Relaxed structures from a DFT study of AlO adsorbed on Al/Ru-terminated RuAl(110)

They can include metastable forms and reference structures, such as a clean host or a free molecule. Learned potentials proposed many of the starting structures, and made any amorphous part.

A slab (Al33ORu32), relaxed in rev-vdW-DF2 with the first 32 atoms held:
66
Lattice="10.3674 0 0 -3.4558 9.7744 0 0 0 22.5" pbc="T T F"
Ru 0.864 1.222 6
Al 3.456 1.222 6
Ru 6.048 1.222 6
Al 8.639 1.222 6
Al 0 3.665 6
Ru 2.592 3.665 6
Al 5.184 3.665 6
Ru 7.776 3.665 6
Ru -0.864 6.109 6
Al 1.728 6.109 6
Ru 4.32 6.109 6
Al 6.912 6.109 6
Al -1.728 8.553 6
Ru 0.864 8.553 6
Al 3.456 8.553 6
Ru 6.048 8.553 6
Al 0 0 8.116
Ru 2.592 0 8.116
Al 5.184 0 8.116
Ru 7.776 0 8.116
Ru -0.864 2.444 8.116
Al 1.728 2.444 8.116
Ru 4.32 2.444 8.116
Al 6.912 2.444 8.116
Al -1.728 4.887 8.116
Ru 0.864 4.887 8.116
Al 3.456 4.887 8.116
Ru 6.048 4.887 8.116
Ru -2.592 7.331 8.116
Al 0 7.331 8.116
Ru 2.592 7.331 8.116
Al 5.184 7.331 8.116
Ru 0.857 1.215 10.201
Al 3.432 1.225 10.159
Ru 6.029 1.217 10.246
Al 8.636 1.235 10.181
Al 0.005 3.673 10.208
Ru 2.59 3.676 10.22
Al 5.197 3.692 10.215
Ru 7.785 3.666 10.212
Ru -0.868 6.112 10.218
Al 1.717 6.111 10.218
Ru 4.314 6.117 10.219
Al 6.905 6.107 10.219
Al -1.741 8.54 10.206
Al 3.446 8.553 10.191
Ru 6.042 8.558 10.235
Ru 0.858 8.561 10.252
Ru 4.213 2.469 12.229
Ru 4.469 9.701 12.247
Ru -0.831 2.403 12.285
Al 1.716 2.423 12.324
Al 6.988 2.386 12.305
Ru 0.848 4.872 12.314
Al 3.429 4.945 12.332
Ru -2.583 7.305 12.309
Ru 2.567 7.411 12.292
Ru -0.752 9.745 12.253
Ru 6.055 4.847 12.375
Al 8.63 4.855 12.361
Al -0.003 7.294 12.391
Al 5.193 7.26 12.377
Al -3.328 9.751 12.362
Al 5.309 0.119 12.544
O 5.845 1.625 13.682
Al 5.395 3.371 14.237

A slab (Al33ORu32), relaxed in rev-vdW-DF2 with the first 32 atoms held:
66
Lattice="10.3674 0 0 -3.4558 9.7744 0 0 0 22.5" pbc="T T F"
Ru 0.864 1.222 6
Al 3.456 1.222 6
Ru 6.048 1.222 6
Al 8.639 1.222 6
Al 0 3.665 6
Ru 2.592 3.665 6
Al 5.184 3.665 6
Ru 7.776 3.665 6
Ru -0.864 6.109 6
Al 1.728 6.109 6
Ru 4.32 6.109 6
Al 6.912 6.109 6
Al -1.728 8.553 6
Ru 0.864 8.553 6
Al 3.456 8.553 6
Ru 6.048 8.553 6
Al 0 0 8.116
Ru 2.592 0 8.116
Al 5.184 0 8.116
Ru 7.776 0 8.116
Ru -0.864 2.444 8.116
Al 1.728 2.444 8.116
Ru 4.32 2.444 8.116
Al 6.912 2.444 8.116
Al -1.728 4.887 8.116
Ru 0.864 4.887 8.116
Al 3.456 4.887 8.116
Ru 6.048 4.887 8.116
Ru -2.592 7.331 8.116
Al 0 7.331 8.116
Ru 2.592 7.331 8.116
Al 5.184 7.331 8.116
Ru 0.872 1.233 10.243
Al 3.471 1.212 10.208
Ru 6.053 1.216 10.203
Al 8.649 1.231 10.198
Al 0 3.666 10.24
Ru 2.584 3.655 10.243
Al 5.185 3.671 10.204
Ru 7.779 3.665 10.211
Ru -0.862 6.106 10.211
Al 1.723 6.098 10.199
Ru 4.314 6.111 10.209
Al 6.903 6.115 10.194
Al -1.733 8.549 10.204
Ru 0.871 8.55 10.204
Al 3.456 8.552 10.225
Ru 6.043 8.558 10.208
Ru 7.788 0.071 12.29
Al 1.901 2.322 12.347
Ru 4.401 2.42 12.294
Al 6.917 2.504 12.341
Al 3.469 4.865 12.331
Ru 6.021 4.934 12.291
Al 8.583 4.927 12.281
Al -0.053 7.306 12.342
Ru 2.531 7.297 12.292
Ru 7.724 7.341 12.291
Ru -0.814 9.707 12.293
Al -3.429 9.769 12.33
Ru 9.448 2.448 12.385
Ru 0.84 4.938 12.385
Al 5.114 7.381 12.353
Al 1.767 9.748 12.354
O 0.85 3.063 13.6
Al -0.415 3.963 14.52

A slab (Al33ORu32), relaxed in rev-vdW-DF2 with the first 32 atoms held:
66
Lattice="10.3674 0 0 -3.4558 9.7744 0 0 0 22.5" pbc="T T F"
Ru 0.864 1.222 6
Al 3.456 1.222 6
Ru 6.048 1.222 6
Al 8.639 1.222 6
Al 0 3.665 6
Ru 2.592 3.665 6
Al 5.184 3.665 6
Ru 7.776 3.665 6
Ru -0.864 6.109 6
Al 1.728 6.109 6
Ru 4.32 6.109 6
Al 6.912 6.109 6
Al -1.728 8.553 6
Ru 0.864 8.553 6
Al 3.456 8.553 6
Ru 6.048 8.553 6
Al 0 0 8.116
Ru 2.592 0 8.116
Al 5.184 0 8.116
Ru 7.776 0 8.116
Ru -0.864 2.444 8.116
Al 1.728 2.444 8.116
Ru 4.32 2.444 8.116
Al 6.912 2.444 8.116
Al -1.728 4.887 8.116
Ru 0.864 4.887 8.116
Al 3.456 4.887 8.116
Ru 6.048 4.887 8.116
Ru -2.592 7.331 8.116
Al 0 7.331 8.116
Ru 2.592 7.331 8.116
Al 5.184 7.331 8.116
Ru 0.853 1.233 10.214
Al 3.449 1.217 10.226
Ru 6.037 1.232 10.213
Al 8.623 1.224 10.237
Al -0.006 3.667 10.222
Ru 2.6 3.671 10.195
Al 5.185 3.675 10.213
Ru 7.783 3.663 10.207
Ru -0.866 6.12 10.21
Al 1.723 6.106 10.216
Ru 4.312 6.115 10.206
Al 6.908 6.098 10.204
Ru 0.869 8.547 10.221
Ru 6.033 8.533 10.181
Al -1.713 8.561 10.231
Al 3.458 8.584 10.236
Al 6.955 9.617 12.155
Al 1.75 2.485 12.28
Ru 4.326 2.46 12.303
Al 6.883 2.492 12.303
Al 8.639 4.818 12.332
Ru 0.845 4.903 12.301
Al 3.434 4.903 12.338
Ru 6.031 4.922 12.302
Ru 7.798 7.24 12.306
Ru 2.585 7.346 12.294
Al 5.165 7.351 12.322
Ru 2.621 0.027 12.424
Al 5.226 0.024 12.35
Ru 7.784 0.064 12.384
Ru 9.501 2.411 12.373
Al 0.002 7.34 12.363
O 9.802 0.702 13.703
Al 1.157 0.572 14.313

A slab (Al33ORu32), relaxed in rev-vdW-DF2 with the first 32 atoms held:
66
Lattice="10.3674 0 0 -3.4558 9.7744 0 0 0 22.5" pbc="T T F"
Ru 0.864 1.222 6
Al 3.456 1.222 6
Ru 6.048 1.222 6
Al 8.639 1.222 6
Al 0 3.665 6
Ru 2.592 3.665 6
Al 5.184 3.665 6
Ru 7.776 3.665 6
Ru -0.864 6.109 6
Al 1.728 6.109 6
Ru 4.32 6.109 6
Al 6.912 6.109 6
Al -1.728 8.553 6
Ru 0.864 8.553 6
Al 3.456 8.553 6
Ru 6.048 8.553 6
Al 0 0 8.116
Ru 2.592 0 8.116
Al 5.184 0 8.116
Ru 7.776 0 8.116
Ru -0.864 2.444 8.116
Al 1.728 2.444 8.116
Ru 4.32 2.444 8.116
Al 6.912 2.444 8.116
Al -1.728 4.887 8.116
Ru 0.864 4.887 8.116
Al 3.456 4.887 8.116
Ru 6.048 4.887 8.116
Ru -2.592 7.331 8.116
Al 0 7.331 8.116
Ru 2.592 7.331 8.116
Al 5.184 7.331 8.116
Ru 0.869 1.215 10.207
Al 3.448 1.234 10.238
Ru 6.061 1.242 10.181
Al 8.648 1.226 10.205
Al -0.007 3.661 10.213
Ru 2.58 3.67 10.212
Al 5.157 3.654 10.237
Ru 7.77 3.669 10.206
Ru -0.866 6.099 10.195
Al 1.73 6.115 10.225
Ru 4.327 6.106 10.221
Al 6.914 6.112 10.216
Al 3.455 8.537 10.232
Ru 6.04 8.549 10.21
Al -1.729 8.558 10.221
Ru 0.852 8.558 10.215
Al 5.344 0.011 12.158
Al 0.066 0.021 12.331
Ru 7.868 0.009 12.309
Al 1.677 2.449 12.302
Ru 9.468 2.445 12.3
Al 6.889 2.454 12.323
Al 3.454 4.838 12.35
Ru 0.857 4.871 12.304
Ru 6.039 4.889 12.296
Al 8.623 4.9 12.339
Al -0.027 7.29 12.279
Ru 7.757 7.341 12.3
Ru 2.625 0.006 12.374
Ru 4.265 2.416 12.378
Ru 2.579 7.291 12.421
Al 5.179 7.326 12.362
O 4.333 0.279 13.71
Al 1.589 8.481 14.314
